At the MACE-MPA-0 (machine-learned potential) level, a sheet of niobium disulphide [R3m] (1L) (remark: doubtful: it includes the strain energy of another functional's geometry) shows a formation enthalpy of -0.99 eV atom⁻¹.

According to DFT (r2SCAN), ordered Mg$_{0.5}$Hg$_{0.5}$S [Pmn2$_1$] has a formation enthalpy of -0.92 eV atom⁻¹.

According to DFT (r2SCAN), Ru$_2$PtNiAl$_4$ [P4mm] has a formation enthalpy of -0.82 eV atom⁻¹.

At the r2SCAN+rVV10 level, Ba4Ca8AlPb3 [Cm] (remark: doubtful: it includes the strain energy of another functional's geometry) shows a formation enthalpy of -0.42 eV atom⁻¹.

According to DFT (r2SCAN), Ag$_4$CuIn$_3$ [P3m1] has a formation enthalpy of 0.07 eV atom⁻¹.

According to DFT-PBEsol, Zr2IrP [P21/m] has a formation enthalpy of -1.12 eV atom⁻¹.

At the PET-MAD-S 1.6 (machine-learned potential) level, a sheet of HfTaSe [P4/nmm] (1 layer) (remark: doubtful: it includes the strain energy of another functional's geometry) shows a formation enthalpy of -0.84 eV atom⁻¹.

At the DFT (r2SCAN) level, Lu$_6$AsS$_4$ [Cmcm] shows a formation enthalpy of -1.82 eV atom⁻¹.

At the WC level, Ti$_5$Mo [P$\bar{1}$] (remark: doubtful: it includes the strain energy of another functional's geometry) shows a formation enthalpy of -0.03 eV atom⁻¹.

According to hybrid DFT (HSE06), Mg$_3$Pd$_5$AuZn$_3$ [Imm2] has a formation enthalpy of -0.74 eV atom⁻¹.

At the WC level, TiSiC$_2$ [P3m1] (remark: doubtful: it includes the strain energy of another functional's geometry) shows a formation enthalpy of -0.14 eV atom⁻¹.

According to hybrid DFT (HSE06), InGa$_3$N$_2$Sb$_2$ [C2] has a formation enthalpy of -0.02 eV atom⁻¹.

According to DFT-PBEsol, Ni$_3$PdPt$_4$Bi$_8$ [P$\bar{3}$m1] has a formation enthalpy of -0.19 eV atom⁻¹.

According to PET-OMAD-S (machine-learned potential), Ta$_2$PdAl$_3$ [P6$_3$/mmc] has a formation enthalpy of -0.52 eV atom⁻¹.

At the DFT-PBEsol level, SrCa$_4$Ag$_2$ [P2$_1$/m] shows a formation enthalpy of -0.17 eV atom⁻¹.

According to hybrid DFT (HSE06), Sr$_4$CaZn [P4/mmm] (remark: doubtful: it includes the strain energy of another functional's geometry) has a formation enthalpy of -0.02 eV atom⁻¹.

According to PET-OMat-S (machine-learned potential), ZrMoGe [Pnma] has a formation enthalpy of -0.59 eV atom⁻¹.

At the SOGGA level, Mo3Re2S7Te3 [Cm] (remark: doubtful: it includes the strain energy of another functional's geometry) shows a formation enthalpy of -0.56 eV atom⁻¹.

According to WC, Al$_2$Ga$_3$P$_2$As$_3$ [Cm] (remark: doubtful: it includes the strain energy of another functional's geometry) has a formation enthalpy of -0.41 eV atom⁻¹.

At the PET-OMAD-S (machine-learned potential) level, Sc$_8$C$_2$N$_3$ [C2/m] shows a formation enthalpy of -1.20 eV atom⁻¹.

At the r2SCAN+D3(BJ)-ATM+SOC level, Sc$_6$ZnBi$_2$ [P$\bar{6}$2m] (remark: doubtful: it includes the strain energy of another functional's geometry) shows a formation enthalpy of -0.51 eV atom⁻¹.

At the hybrid DFT (HSE06) level, Sc$_2$Cu$_2$Sn [P4/mbm] (remark: doubtful: it includes the strain energy of another functional's geometry) shows a formation enthalpy of -0.48 eV atom⁻¹.

At the PET-MAD-S 1.6+D3(BJ) (machine-learned potential) level, LuScCF$_2$ [C2/m] shows a formation enthalpy of -2.73 eV atom⁻¹.

At the PET-OMat-S (machine-learned potential) level, Zr$_6$Ga$_2$P [P$\bar{6}$2m] shows a formation enthalpy of -0.70 eV atom⁻¹.